{"compound": "bare C54-TiSi2(001) vs. a-SiO2 (4.1 OH/nm²)", "system": "initial uptake of dichlorobis(cyclopentadienyl)hafnium with no inhibitor, precursor pressure at the surface 10 Pa", "method": "transition-state theory on optB88-vdW//r2SCAN+rVV10 (no better than guessing on published processes)", "remark": "r2SCAN+rVV10 missed its lab check on sticking probabilities; first steps on ideal surfaces, not a film's selectivity; one patch of a glass that a learned potential made; the reference surface relaxed to a lower form; the slab has a lower form; this approach missed its lab check on selectivity; uptake on SiO2 may be too low; uptake on TiSi2(001) may be too high", "log10 of the uptake rate on TiSi2(001) over that on SiO2 at 250 °C": 2.2, "log10 of the uptake rate on TiSi2(001) over that on SiO2 at 350 °C": 3.0}